Computed values

* rhombohedral Ra₂Pt intermetallic (space group R3m): r2SCAN+rVV10 crystal density 7.62 g cm⁻³, formation energy with respect to competing phases 159 meV atom⁻¹, energy of cohesion 3.59 eV per atom, density of states at the Fermi level 0.58 per eV per atom
* Hf18Ti19Si17 (space group R3m): r²SCAN crystal density 8.20 g cm⁻³, formation energy with respect to competing phases 24 meV atom⁻¹, energy of cohesion 5.97 eV per atom, density of states at the Fermi level 0.53 per eV per atom
* tetragonal Ba₆Mg₂MnZrMo₂O₁₈ (space group I4/mmm): r2SCAN+U crystal density 6.23 g cm⁻³
* cubic ZrPtSn intermetallic (space group F-43m): r²SCAN crystal density 10.37 g cm⁻³, formation energy with respect to competing phases -266 meV atom⁻¹, energy of cohesion 6.00 eV per atom